Task: estimate the HSE06-D3(BJ)//r2SCAN+rVV10 result for the etch step (*Ge)GeH2(OH) + HF(g) → *GeH + GeH2F(OH)(g) (HF breaking the last Ge-Ge back bond) on slab of Ge(111) whose top-layer atoms are each capped with one H (periodic slab with a lateral area of 1.25 nm²) (remark: its k-points omit Γ, so the gap may be too wide).
Answer: lowest unoccupied energy level of the slab relative to vacuum after the reaction step and removal of any gaseous product -3.05 eV

Q: What does HSE06-D3(BJ)//r2SCAN+rVV10 give for the reaction N-H* + Ga(NMe2)3 → N-Ga(NMe2)2* + HNMe2 (first ligand exchange) on β-Si3N4(0001) with 6.0 NH2 and 6.0 NH per nm² (1.50 nm² cell)?
A: The energy of the slab's lowest unoccupied state relative to the vacuum level after reaction and removal of any gas-phase product is -0.83 eV.